Calculated properties

Compound	Symmetry	Method	Net magnetic moment [μB per atom]
AlPNCl5	P-1	r2SCAN+rVV10	0.00
Mg<sub>5</sub>Ir<sub>2</sub>Pt	R-3m	r2SCAN	0.00